Calculated properties

Zr6C2O (010) surface [Pnnm, #58], 11.3 Å thick layer by DFT-LDA (remark: doubtful: it includes the strain energy of another functional's geometry) → E_surf 2.44 J m⁻²
Cd3S2Te (11-20) surface [P3m1, #156], 10.7 Å thick layer by r2SCAN meta-GGA → ionization potential 5.67 eV
PdSi3P4 [I-42m, #121], neutral P vacancy defect (Vac(P)), 32-atom supercell by r2SCAN meta-GGA (remark: doubtful) → total magnetic moment per cell 0.183 Bohr magnetons, maximum local spin moment 0.033 Bohr magnetons
In3GaAs4 [Pm, #6], substitutional Sn on the As site (Sn(As)) (site 4 of 4), 1-in-16 replacement by MACE-MPA-0 (machine-learned potential) → substitutional energy 0.92 eV
RhCo3 [R-3m, #166] by DFT (PBEsol) → incompressibility 235 GPa
SnGe [P21], neutral Sn vacancy (site 3 of 3), 24-atom cell, Sn-rich by PBEsol+SOC (remark: doubtful: it includes the strain energy of another functional's geometry) → E_form 1.67 eV
SiTe [Cmc21], sheet, 2 layers by r2SCAN+D3(BJ) → computed lowest direct band-gap energy E_dir 0.785 eV
Ca3W2N6 (101) surface [I4/mmm, #139], 3.8 Å thick layer by r2SCAN meta-GGA → E_surf 0.97 J m⁻²
Mg4As3 [I-43d, #220], neutral Mg vacancy defect (Vac(Mg)), 56-atom supercell by r2SCAN meta-GGA → average DOS within approximately ±0.4 eV of the Fermi level 0.517 states/eV per atom
SnPtS2Te2 [Pm, #6], neutral Te interstitial (Te(i)), pure-element reservoirs, 24-atom supercell by HSE06+D3(BJ) (remark: doubtful: it includes the strain energy of another functional's geometry) → E_form 1.71 eV
In2Ga3P5 [Imm2, #44] by HSE06 hybrid DFT → direction-averaged hole mass m_h (harmonic mean) 0.253 m_e
YGaAl2N4 [Pm, #6], substitutional Pb on the Ga site (Pb(Ga)), 1-in-4 replacement by r2SCAN+rVV10 → total magnetic moment per cell 1 Bohr magnetons, maximum local spin moment 0.211 Bohr magnetons
FePt3 [P4/mmm, #123], substitutional Hf on the Fe site (Hf(Fe)), 1-in-8 replacement by r2SCAN meta-GGA → lattice parameter a 3.911 Å, c-axis length 3.881 Å, average distance from the impurity site to the 12 nearest atoms 2.787 Å, ΔV/V (per-atom volumes) 1.335 %
PdPt5AlIn [Immm] by r2SCAN meta-GGA → incompressibility 222 GPa
ZrAsS (100) surface [Immm, #71], 8.9 Å thick layer by HSE06 hybrid DFT (remark: doubtful: it includes the strain energy of another functional's geometry) → E_surf 1.21 J m⁻²
hcp Ru [P6_3/mmc, #194], substitutional Lu atom (Lu(Ru)), 1-in-36 replacement by HSEsol → average DOS within approximately ±0.4 eV of the Fermi level 0.619 states/eV per atom
Cd2Hg3Zn2Te7 [Cm, #8] by HISS (remark: doubtful) → computed maximum bandgap in the neighbourhood of the Fermi energy 0.856 eV
YScSb2 [R-3m, #166], substitutional Ge on the Sb site (Ge(Sb)), 1-in-14 replacement by HSE06 hybrid DFT → average DOS within approximately ±0.4 eV of the Fermi level 0.137 states/eV per atom
SrCoNi2 (11-20) surface [R-3m, #166], 6.0 Å thick layer by DFT (PBEsol) → work function 3.62 eV
Ga6PSb5 [Pm, #6], neutral Sb vacancy defect (Vac(Sb)) (site 1 of 5), 24-atom supercell by r2SCAN meta-GGA → average outward displacement of the defect's nearest neighbors -0.774 Å, maximum change in position of a host atom 2.708 Å
Ti6VSb2 [P-62m, #189], neutral N interstitial defect (N(i)), 27-atom supercell by r2SCAN meta-GGA → average DOS within approximately ±0.4 eV of the Fermi level 0.907 states/eV per atom
Ga6PSb4As [C2, #5] by HSE06 hybrid DFT → calculated density 5.323 g/cm³, ⟨d_NN⟩ 2.492 Å, lattice parameter a 13.30 Å, length of lattice vector b 5.944 Å, c-axis length 8.415 Å, conventional unit-cell parameter β 108.4 degrees
TiSnSe4 [P2/c, #13], freestanding sheet, 1-layer by r2SCAN+D3(BJ) → E_vac − E_CBM 5.48 eV
MgPdGa (100) surface [I4mm, #107], 8.1 Å thick layer by rev-vdW-DF2 → average DOS within approximately ±0.2 eV of the Fermi level 0.352 states/eV per atom